Calculated properties

| Compound | System | Method | Remark | ΔZPE term of the free-energy barrier ΔG‡ at 25 °C [kJ/mol] | Thermal enthalpy part of the Gibbs energy barrier at 25 °C [kJ/mol] |
|---|---|---|---|---|---|
| Ge-O bond-breaking step for Ge (cluster model Ge(GeH₃)₃-OH) reacting with H₃PO₄ in water | associative pathway, 3 additional explicit waters, etchant concentration 1 mol/L | ωB97M-V/SMD//B3LYP-D4 | this method missed its lab check; rough, as its top isn't a saddle | 5.9 | 1.5 |